Simulation summary

Within DFT (r2SCAN), H_i defect in amorphous Ga-Sn-Zn oxide, cation ratio Ga:Sn:Zn = 1:2:4 (-1 charge state, H–Ga and H–Zn bond lengths 1.71 and 1.73 Å, shortest H···O distance 2.47 Å) (remark: a learned potential made the glass; this method's wavenumbers just missed their lab check) is found to have a highest harmonic vibrational frequency of H of 1384 1/cm and a H Bader charge of -0.45 e.

interstitial H in amorphous In-Hf oxide (In:Hf = 5:1) (charge -1, with H bonded to In at 1.72 Å, In at 2.04 Å, and 2.47 Å from the nearest O) was studied in DFT (r2SCAN) (remark: a learned potential made the glass; this method's wavenumbers just missed their lab check), where its highest harmonic vibrational frequency of H equals 1773 1/cm and its H Bader charge equals -0.35 e.

Within DFT (r2SCAN), interstitial H in amorphous In-Zn oxide (In:Zn = 1:1) (charge -1, with H bonded to Zn at 1.73 Å, In at 1.92 Å, and 2.78 Å from the nearest O) (remark: a learned potential made the glass; this method's wavenumbers just missed their lab check) is found to have a highest harmonic vibrational frequency of H of 1421 1/cm.

H at an interstitial site in a-SnO₂ (Sn–H configuration (1.72 Å), 2.60 Å between H and the closest O, charge state q = -1) was studied in DFT (r2SCAN) (remark: a learned potential made the glass; this method's wavenumbers just missed their lab check), where its highest harmonic vibrational frequency of H equals 1870 1/cm and its H Bader charge equals -0.34 e.

Within DFT (r2SCAN), H_i in a-InGaSnZnO (In:Ga:Sn:Zn = 2:1:1:2) (q = -1, d(H–Zn) = 1.66, 1.73, 2.17 Å, shortest d(H–O) = 2.50 Å) (remark: a learned potential made the glass; this method's wavenumbers just missed their lab check) is found to have a highest harmonic vibrational frequency of H of 1548 1/cm and a H Bader charge of -0.43 e.